1. tantalum-doped WS2 with a dopant concentration of 10^20.65 cm⁻³, grown at 1100 °C and anion share 0.5: VASP (PBEsol with hybrid band edges) log10 hole carrier concentration (cm-3) 20.65, acceptor ionization energy 0.203 eV, log10 of the solid solubility limit in atoms/cm³ 20.57, μ − μ_sat 0.0576 eV